Simulation summary

When an O atom (bonded to 1 Ga and 2 Zn; 3.32 Å from the defect) at an O vacancy holding two H (charge 0; as two H on metals; the missing O was bonded to 2 Ga and 1 Zn; nearest metals Zn at 1.7 Å, Ga at 1.9 Å, Ga at 2.1 Å, Ga at 3.1 Å and Zn at 3.3 Å) in amorphous In-Ga-Zn-O (In:Ga:Zn = 1:2:1) is calculated with r²SCAN (remark: such values missed their lab check; a learned potential made the glass), the nuclear quadrupole coupling constant C_Q of ¹⁷O is 4.97 MHz and the EFG tensor asymmetry is 0.45.

We ran r2SCAN+rVV10 on a C atom (in C8H24N4Zr; bonded to 3 H and N; one of 8 alike) of reacted Zr(NMe2)4 (split into C4H12F2N2Zr (with F2 from the slab, with no bond to the surface) and 2 × C2H6N (on Si)) on Si(100)-(2×1), with one F on each dimer atom (coverage 0.85 per nm²) (remark: other products may be lower) and found that its shortest C–H bond is 1.09 Å, its length of the longest carbon–hydrogen bond is 1.10 Å, its bond length d(C-N) is 1.44 Å and its height above the topmost non-hydrogen atom of the adsorbate-free surface is 1.8 Å.